Relaxed structures from a DFT study of these cases:
- tricarbonyl(2,3-dimethylbutadiene)ruthenium adsorbed on bare NiSi(010), in the setting Pnma, whose b is the shortest axis
- the reaction Ru(dmbd)(CO)3 → Ru(dmbd)(CO)2* + CO* (Ru(dmbd)(CO)3 = tricarbonyl(2,3-dimethylbutadiene)ruthenium) on bare NiSi(010), in the setting Pnma, whose b is the shortest axis
- the reaction Ru(dmbd)(CO)3 → C9H9O3Ru* + H* (by C-H scission; Ru(dmbd)(CO)3 = tricarbonyl(2,3-dimethylbutadiene)ruthenium) on bare NiSi(010), in the setting Pnma, whose b is the shortest axis

They can include metastable forms and reference structures, such as a clean host or a free molecule. Learned potentials proposed many of the starting structures, and made any amorphous part.

A slab (C9H10Ni40O3RuSi40), relaxed in r2SCAN+rVV10 with the first 32 atoms held:
103
Lattice="10.1792 0 0 0 11.0949 0 0 0 27.5" pbc="T T F"
Si 4.181 0.468 6
Si 9.271 0.468 6
Si 1.636 2.305 6
Si 6.726 2.305 6
Ni 5.048 3.819 6
Ni 10.138 3.819 6
Ni 2.503 4.502 6
Ni 7.593 4.502 6
Si 4.181 6.016 6
Si 9.271 6.016 6
Si 1.636 7.853 6
Si 6.726 7.853 6
Ni 5.048 9.367 6
Ni 10.138 9.367 6
Ni 2.503 10.049 6
Ni 7.593 10.049 6
Ni 2.586 1.045 7.674
Ni 7.676 1.045 7.674
Ni 0.041 1.728 7.674
Ni 5.131 1.728 7.674
Si 3.453 3.242 7.674
Si 8.543 3.242 7.674
Si 0.908 5.079 7.674
Si 5.998 5.079 7.674
Ni 2.586 6.593 7.674
Ni 7.676 6.593 7.674
Ni 0.041 7.276 7.674
Ni 5.131 7.276 7.674
Si 3.453 8.79 7.674
Si 8.543 8.79 7.674
Si 0.908 10.626 7.674
Si 5.998 10.626 7.674
Si 4.128 5.843 9.189
Si 9.289 5.847 9.206
Si 1.656 7.969 9.227
Si 6.738 8.049 9.169
Ni 10.122 9.449 9.331
Ni 5.013 9.482 9.349
Si 4.145 0.568 9.417
Si 9.28 0.571 9.435
Si 1.61 2.197 9.417
Si 6.71 2.213 9.419
Ni 5.016 3.726 9.404
Ni 10.122 3.724 9.372
Ni 2.442 4.393 9.386
Ni 7.576 4.404 9.378
Ni 2.48 10.118 9.356
Ni 7.582 10.167 9.361
Ni 5.122 7.285 10.534
Ni 7.678 6.64 10.607
Ni 0.043 7.264 10.633
Ni 2.575 6.573 10.761
Si 5.979 5.202 10.873
Si 3.42 8.722 10.919
Si 8.535 8.745 10.895
Si 0.872 5.127 10.996
Ni 2.527 1.061 11.2
Ni 7.653 1.107 11.233
Ni 5.052 1.68 11.236
Si 3.382 3.302 11.208
Si 8.678 3.34 11.2
Si 0.913 10.53 11.159
Si 6.049 10.556 11.156
Ni 0.025 1.653 11.291
Si 6.644 2.777 12.475
Ni 4.946 4.186 12.519
Ni 7.565 4.944 12.459
Si 4.345 6.449 12.476
Si 9.288 6.504 12.55
Ni 5.027 8.889 12.502
Si 1.706 7.545 12.617
Si 6.851 7.487 12.583
Ni 10.07 8.929 12.559
Ni 2.424 9.715 12.603
Ni 7.532 9.705 12.598
Si 4.16 11.074 12.606
Si 9.234 0.04 12.692
Si 1.58 2.726 12.741
Ni 10.042 4.25 12.876
Ni 2.444 5.135 12.917
H 3.249 1.687 14.009
C 9.314 3.636 14.433
C 2.364 1.973 14.592
C 2.834 5.342 14.712
H 1.73 1.099 14.758
H 4.738 3.211 14.944
O 8.411 3.188 15.025
Ru 1.218 3.944 15.079
O 3.484 5.896 15.51
C 2.845 2.671 15.808
C 4.312 2.938 15.915
C 0.511 5.418 15.957
H 0.321 1.645 16.102
H 4.812 2.015 16.227
O 0.087 6.317 16.53
C 0.576 2.568 16.612
H 4.555 3.722 16.627
C 1.938 2.904 16.874
H 10.005 2.901 17.318
H 3.035 4.423 17.955
C 2.359 3.589 18.139
H 1.487 3.961 18.676
H 2.874 2.876 18.79
